DFT results

compound & method & remark & thermochemical threshold energy at 0 K [eV] \\
\hline
gas-phase ion-pair formation e⁻ + AlMe2(nBu) → AlMe(nBu)⁺ + CH3⁻ + e⁻ & ωB97M-V//ωB97X-D3(BJ) & not checked against measurements & 9.09 \\
the gas-phase ion-pair formation e⁻ + Ga(allyl)Me → Ga(allyl)⁺ + CH3⁻ + e⁻ & PBE0-D3(BJ)//ωB97X-D3(BJ) & not checked against measurements & 8.49 \\